RPBE predicts that a vacancy–N defect pair (V(Al)–N(i)) in orthorhombic Al3Ni (Pnma, orthorhombic) (4c-site Al vacancy) (remark: not checked against measurements; a lower pair with a displaced host atom isn't counted; a host atom left its site as it relaxed) has a formation energy relative to that of N's most stable site (extreme Al-rich limit, where a native defect costs no energy) of 2.37 eV, a formation energy relative to that of N's most stable site (extreme Ni-rich limit, where a native defect costs no energy) of 1.05 eV and a formation energy relative to that of N's most stable site (chemical potentials midway between their two extremes) of 1.33 eV.
r2SCAN+rVV10 predicts that the etch step CH2F2(g) → CH2F (on 1 Ge) + F (on 1 Si) (CH2F2 breaking its C-F bond) on bare (100) surface of Si0.5Ge0.5, p(2×2) reconstructed with tilted dimers (computational cell spanning 1.22 nm² in the surface plane) (remark: one random arrangement of the alloy) has a change in the cell's outward dipole (at the transition state, from the surface before the step) of 0.17 e Å, a Hirshfeld charge of the reacting Ge atom (at the transition state) of -0.06 e, a Hirshfeld charge of the reacting Si atom (at the transition state) of 0.11 e, a Hirshfeld charge of the reacting C atom (at the transition state) of 0.17 e, a Hirshfeld charge of the reacting F atom (at the transition state) of -0.09 e and a change in the cell's outward dipole (with the products adsorbed, from the surface before the step) of -0.11 e Å.
RPBE//rev-vdW-DF2 gives (CH3)2NNH2 adsorbed on the Ir(111) surface with 1.9 preadsorbed EtCp ligands per nm² (1.61 nm² of surface per periodic cell) (remark: the same calculation in rev-vdW-DF2 missed its lab check on clean surfaces) an adsorption energy (negative if bound) of -0.05 eV.
transition-state theory on r2SCAN+rVV10 predicts that the reaction O-H* + SiH2Cl2 → O-SiH2Cl* + HCl (first ligand exchange) on amorphous InGaZnO4 with 6.9 OH per nm² (1.16 nm² cell) (remark: this method missed its lab check on barriers; a higher saddle may lie on the way; one patch of a glass that a learned potential made) has a log10 of the rate of crossing the barrier in s⁻¹ (from the gas at 1 Torr, per free site, 200 °C) of 4.1, a log10 of the rate of crossing the barrier in s⁻¹ (from the gas at 1 Torr, per free site, 300 °C) of 3.6, a log10 of the rate of crossing the barrier in s⁻¹ (from the gas at 1 Torr, per free site, 400 °C) of 3.3, a log10 of the rate constant of crossing the barrier in s⁻¹ (from the adsorbed state, 100 °C) of 3.7, a log10 of the rate constant of crossing the barrier in s⁻¹ (from the adsorbed state, 200 °C) of 5.7 and a log10 of the rate constant of crossing the barrier in s⁻¹ (from the adsorbed state, 300 °C) of 7.1.
r2SCAN predicts that an O atom (bonded to 2 In and 2 Zn; 3.64 Å from the defect) at interstitial H (charge -1; as H on metal; nearest metals Zn at 1.6 Å, Zn at 1.7 Å, In at 2.8 Å, Zn at 2.8 Å and Zn at 3.3 Å) in a-InZnO (In:Zn = 1:2) (remark: such values missed their lab check; a learned potential made the glass; usually not the lowest form at this charge) has a quadrupole coupling C_Q of ¹⁷O of -1.74 MHz and a field-gradient asymmetry η of 0.28.
PBEsol on HSE06 geometries predicts that F on O's site next to Zr on Al's site in alpha-Al2O3 (R-3c) (charge +1, spin 1/2, about C1 symmetry, nucleus: Zr with 5 O at 1.99 to 2.16 Å and 1 F at 2.12 Å, part of the defect and with the most spin) (remark: not checked against measurements) has a quadrupole coupling eQVzz/h of ⁹¹Zr of -42.6 MHz.
HSE06+rVV10 on r2SCAN+rVV10 geometries gives single Ga atom on freestanding monolayer 1H-MoSe2 with one Mo and three adjacent Se atoms removed from the upper face (remark: not checked against measurements; leaving the opening costs more) a barrier to pass through the sheet from its deepest site of 0.82 eV.
HSE06 (relaxed in HSE06) predicts that an interstitial O2 molecule in amorphous Ga-Zn oxide (Ga:Zn = 1:2) (remark: a learned potential made the glass; not checked against measurements, and a related check on crystals missed) has a standard deviation over sites beside voids of the effective correlation energy U of 0.26 eV.
PBEsol on HSE06 geometries gives Mg-site Tc (Tc(Mg)) in rock-salt magnesium oxide (charge +3, spin 1, about D4h symmetry, nucleus: Tc with 6 O at 1.93 to 2.01 Å, part of the defect and with the most spin) (remark: not checked against measurements) a quadrupole coupling eQVzz/h of ⁹⁹Tc of 30.3 MHz.
r2SCAN gives an O atom (bonded to 4 In; 3.18 Å from the defect) at interstitial H (charge -1; as a hydroxyl; nearest metals Zn at 2.6 Å, In at 2.8 Å, Ga at 2.8 Å, In at 2.8 Å and Zn at 2.9 Å) in amorphous In-Ga-Zn oxide (In:Ga:Zn = 3:1:2) (remark: such values missed their lab check; a learned potential made the glass; it may ionize in a larger cell; metals trap two of the electrons, and in HSE06 such forms are almost never as stable as charge +1) a quadrupole coupling C_Q of ¹⁷O of 3.45 MHz and a field-gradient asymmetry η of 0.55.
HSE06 predicts that a vacancy–La defect pair (V(O)–La(Hf)) in HZO (HfZrO4) (Pc, monoclinic) (polar orthorhombic phase, Hf and Zr in alternate (001) planes, charge +2, spin 1/2, on the O site with 2 Hf and 1 Zr at a mean 2.11 Å, about C1 symmetry, nucleus: La with 8 O at 2.28 to 3.24 Å, part of the defect, 4.7 Å from the atom with the most spin) (remark: the defect's images may have set the spin's place; the isotropic part lacks core polarization) has an isotropic ¹³⁹La hyperfine coupling a of 32.4 MHz and an axial ¹³⁹La hyperfine coupling b (A∥ = a + 2b) of 17.5 MHz.
TASK gives one Si atom replacing C in the vicinity of the SiO2/4H-SiC(1-100) interface (4-fold Si-coordinated site in 4H-SiC, 1.0 Å away from interface 2) (remark: one site in one model; one charge is only metastable; its rebonding leaves an atom further out short of a bond; the same calculation in HSE06 missed its lab check) a transition level above valence band of 4H-SiC (+2/+1) of -0.43 eV.
optB86b-vdW on r2SCAN geometries gives Li diffusion via vacancies in hexagonal Ti2AlC (P63/mmc, hexagonal) (replacing aluminum, with an aluminum-site vacancy as its partner) (remark: the same calculation in r2SCAN missed its lab check; a structure wasn't relaxed in its final electronic state) an activation energy of diffusion at a fixed vacancy concentration of 0.76 eV.
LC-ωPBE-D3(BJ)/SMD//B3LYP-D4 gives the cleavage of the Si–O bond by H3PO4 in water for the Si(OH)3-OSiH3 cluster model of SiO2 (1 additional explicit water molecule(s), etchant 1 mol/L, associative pathway) (remark: this method missed its lab check) a Gibbs energy barrier at 25 °C (largest rise from the reactants or any minimum reached first) of 72.9 kJ/mol and a log10 of the Eyring rate per bond in s⁻¹ (25 °C, 1 mol/L of etchant) of 0.0.
r2SCAN on HSE06 geometries gives a Ti–N defect pair (Ti(Zr)–N(O)) in baddeleyite (zirconium dioxide) (charge +2, spin 1/2, on the O site with 3 Zr at a mean 2.09 Å, about C1 symmetry, nucleus: O with 1 Ti at 1.94 Å and 2 Zr at 2.14 to 2.23 Å, 2.47 Å from the atom with the most spin) a quadrupole coupling eQVzz/h of ¹⁷O of -1.59 MHz and a net spin on the atom (in its Voronoi cell) of 0.059 electrons.
HSE06 on r2SCAN+rVV10 geometries predicts that tetragonal (P42/nmc) HfO2 co-doped with 6.25 at.% Sc and 3.12 at.% Mo (cation basis) (no applied stress, one SQS realization with cell contents Hf29Sc2MoO64) (remark: not checked against measurements) has a calculated band gap (counting any defect levels) of 3.60 eV.
r2SCAN-D4//ωB97X-D3(BJ) gives gaseous Ti(OMe)3(OSiMe3) (name: trimethoxo(trimethylsiloxo)titanium) (remark: not checked against measurements) a vertical ionization energy of 8.66 eV, an adiabatic ionization energy of 8.41 eV, an adiabatic electron affinity of 0.16 eV and an anion vertical detachment energy of 0.92 eV.
HISS predicts that Ti on Hf's site next to interstitial N in monoclinic HfO2 (P21/c) (net spin 0 μB at charge -1 and 1 μB at charge -2, in a metastable form at charge -1) (remark: one charge is never the lowest (negative U); the host also self-traps holes; such values missed their lab check) has a vertical emission energy if radiative (hole capture at charge -2) of 3.22 eV and a vertical photoionization energy (hole release from charge -1) of 5.27 eV.
PBEsol on r2SCAN geometries predicts that In(i) migration in cubic titanium nitride (TiN) (Fm-3m, cubic) (remark: not checked against measurements) has a migration barrier (in all three dimensions) of 1.43 eV, a solution energy at the highest saddle (against bulk In) of 16.01 eV, an energy of the true interstitial above the lowest form, where it takes a host atom's site of 1.01 eV and a migration barrier as a true interstitial, never resting on a host atom's site of 0.42 eV.
HSE06 predicts that Si-site Tc (Tc(Si)) in alpha-quartz silica (q = 0, S = 1/2, approximately C2 symmetry) (remark: the ground state is unsure) has a net spin on all the O atoms of 0.23 electrons, a net spin on all the Si atoms of 0.02 electrons and a net spin on all the Tc atoms of 0.76 electrons.
PBEsol ΔSCF on r2SCAN geometries gives Te-site F (F(Te)) in zinc-blende cadmium telluride (charge -1, atom: Te with 4 Cd at 2.81 to 2.99 Å, 4.6 Å from the defect) (remark: such values missed their lab check, which had only other elements) a core-level Te 3d binding-energy shift (relative to the perfect crystal) of -0.43 eV.
binary-encounter-Bethe (BEB) theory on G0W0 levels//ωB97X-D3(BJ) gives gaseous 1,4-C6H4(NH2)2 (name: 1,4-diaminobenzene) (remark: not checked against measurements) a total electron-impact ionization cross section at 50 eV of 18.8 Å², a total electron-impact ionization cross section at 70 eV of 19.8 Å², a total electron-impact ionization cross section at 100 eV of 19.2 Å², a total electron-impact ionization cross section at 200 eV of 15.2 Å², a total electron-impact ionization cross section at 500 eV of 8.89 Å² and a total electron-impact ionization cross section at 1000 eV of 5.38 Å².
TASK on r2SCAN+rVV10 geometries gives 2H-phase WS2 (P63/mmc) with 1% N-for-S substitution (dopant concentration 3.7×10²⁰ cm⁻³) (bulk layered material, ordered neutral dopants, lattice constants fixed at pristine r2SCAN+rVV10 values, SOC neglected) (remark: not checked against measurements) a Fermi level below the valence band edge (undoped host with as many holes in rigid bands) of 0.280 eV and a density of states at the Fermi level (undoped host with as many holes in rigid bands) of 2e+21 per eV per cm³.
HSE06 gives aluminum on the indium site near the interface of a-Al2O3 on a-In3GaZn2O8 (0.1 Å from interface 1 in a-Al2O3, coordinated by 5 O) (remark: one site in one model; a metastable level; the glass itself may hold the carrier; this method missed its lab check; includes rebonding) a vertical level above valence band of amorphous In3GaZn2O8 (charge +1 to 0) of 2.39 eV, a relaxation energy after the vertical transition (charge +1 to 0) of 1.62 eV and a mass-weighted displacement ΔQ between the charge states (+1/0) of 13.3 amu^½ Å.
rev-vdW-DF2 predicts that Rh(CO)2 adsorbed on the Rh(111) surface precovered with 2.5 × 10^14 I atoms/cm² (1.57 nm² of surface per periodic cell) (remark: this method missed its lab check on clean surfaces; a ligand is bound by another atom than usual; the clean surface's cell may differ in width) has a change in adsorption energy from the clean surface (positive if weaker) of -0.01 eV.
r2SCAN ΔSCF on r2SCAN+rVV10 geometries gives an Al atom (bonded to 3 C, and to F of the surface) of intact adsorbed AlMe3 on β-Si3N4(0001) with 6.0 F and 6.0 NH per nm² (coverage 0.67 per nm²) (remark: its lab check passed, but had no case like this; its calibration, in a metal, may not carry over; at best metastable, as a reacted form is lower) a core-level Al 2p3/2 binding energy (from the vacuum level of the adsorbate-free surface, calibrated to one measured line) of 77.92 eV.
r2SCAN gives an In atom (bonded to 6 O; to 5 O without the defect; 3.90 Å from the defect) at an O vacancy (charge +2; the missing O was bonded to 3 In and 1 Zn; nearest metals In at 2.3 Å, In at 2.3 Å, In at 2.4 Å, Zn at 2.8 Å and Zn at 3.3 Å) in amorphous In-Ga-Zn oxide (In:Ga:Zn = 2:1:3) (remark: not checked against measurements; a learned potential made the glass; without the cell's charged background, about 0.2 eV higher per unit of positive charge; with the core hole its sign may differ) an initial-state In 1s binding-energy shift (relative to its element's mean in the defect-free film) of -0.15 eV and an initial-state In 1s binding-energy shift (relative to the same atom without the defect) of -0.12 eV.
HSE06 on r2SCAN geometries predicts that an O atom (bonded to 1 In and 3 Ga; 3.70 Å from the defect) at interstitial H (charge -1; as H on metal; nearest metals Ga at 1.5 Å, Ga at 2.6 Å, Ga at 2.6 Å, In at 2.9 Å and Zn at 3.2 Å) in In-Ga-Zn oxide (amorphous, 1:4:1 metal atomic ratio) (remark: such values missed their lab check; a learned potential made the glass; usually not the lowest form at this charge; includes a lasting rearrangement of the glass) has a quadrupole coupling C_Q of ¹⁷O of -2.57 MHz.
transition-state theory on PBEsol with r2SCAN+rVV10's prefactor predicts that a Pb adatom on bare AlN(10-10) (remark: the same calculation in r2SCAN+rVV10 missed its lab check on barriers; a lower route may have been missed; assumes that the spin changes freely along the path) has a rate per path of hopping in the second easiest direction (25 °C) of 1e-10 s⁻¹, a rate per path of hopping in the second easiest direction (100 °C) of 3.7e-06 s⁻¹, a rate per path of hopping in the second easiest direction (250 °C) of 0.58 s⁻¹ and a rate per path of hopping in the second easiest direction (400 °C) of 440 s⁻¹.
HSE06 on r2SCAN geometries predicts that an O atom (bonded to 3 In; 1.94 Å from the defect) at interstitial H (charge +1; as a hydroxyl; nearest metals Ga at 2.5 Å, In at 2.6 Å, In at 2.9 Å, In at 3.0 Å and In at 3.1 Å) in a-InGaO (In:Ga = 3:1) (remark: such values missed their lab check; a learned potential made the glass) has a quadrupole coupling C_Q of ¹⁷O of 3.78 MHz.
harmonic transition-state theory on optB88-vdW//rev-vdW-DF2 gives the reaction Ni(iPr-amd)2* → Ni(CH3CH(CH3)NC(CH3)NC(CH3)CH3)(iPr-amd)* + H* on Al/Ni-terminated NiAl(110) precovered with 12.2 Al per nm² (1.64 nm² cell, iPr-amd: N,N'-diisopropylacetamidinate) (remark: the same calculation in rev-vdW-DF2 missed its lab check on clean surfaces' barriers; the surface itself rearranges; may be too fast, as any rise to the separated fragments isn't counted) a log10 of the forward rate constant in s⁻¹ (200 °C) of 5.5, a log10 of the forward rate constant in s⁻¹ (300 °C) of 6.8, a log10 of the forward rate constant in s⁻¹ (400 °C) of 7.8 and a log10 of the reaction probability per collision from the gas (300 °C) of 0.0.
r2SCAN gives Mo-site W (W(Mo)) in cubic trimolybdenum silicide (Mo3Si) (Pm-3n, cubic) a Bader charge of W of 0.09 e, a magnetic moment of W of 0 μB, a relaxation volume of 0.4 Å³, a shortest W-Mo distance of 2.46 Å and a shortest W-Si distance of 2.73 Å.